Computed values

Na2CuAs (space group Cmcm) by GGA-PBEsol → Wulff-averaged surface energy 0.54 J m-2, percentage area of the main crystallographic form in the equilibrium habit 39 %, flatness of the Wulff polyhedron 1.27, Wulff shape elongation 1.62, Wulff shape sphericity Ψ 0.87, E_form (5 nm NP) -0.241 eV per atom
GaZr4C2 (space group P6_3/mmc, #194) by r2SCAN meta-GGA → Wulff-averaged surface energy 1.903 J m-2, flatness of the Wulff polyhedron 1.06, Wulff shape elongation 1, Wulff shape sphericity Ψ 0.93, E_form (5 nm NP) -0.515 eV per atom